Simulation summary

Mn₂VAl(100) surface (space group Fm3̄m), outermost layer VAl, subsurface 2 Mn | r²SCAN | WF: 3.8 eV